{"compound": "zinc-blende SiGe", "space_group": "F-43m", "system": "(110) surface, 4.0 Å film, hydrogen-capped", "method": "PBE", "excess energy per unit surface area vs. the bulk and free H2 molecules [J m⁻²]": 0.197}
{"compound": "R8 Ge", "system": "(11-20) facet, 6.2 Å film, hydrogen-capped", "method": "PBEsol", "excess energy per unit surface area vs. the bulk and free H2 molecules [J m⁻²]": 0.485}